Calculated properties

Formula & Symmetry & System & Method & Result \\
\hline
rhombohedral PbSnSb₂ & R3m & at 3 GPa & revTPSS & calculated band gap 0.0 eV \\
tetragonal TaMoIn₆ & P4/mmm & +1.5% biaxial strain in the (100) plane & PBE & lattice constant c 9.532 Å; density 9.408 g/cm³; mean distance to the nearest neighbour 2.991 Å; shortest distance from Ta to its first shell of neighbours 2.991 Å; longest distance from Ta to its first shell of neighbours 3.244 Å; strain normal to the (100) plane -1.445 % \\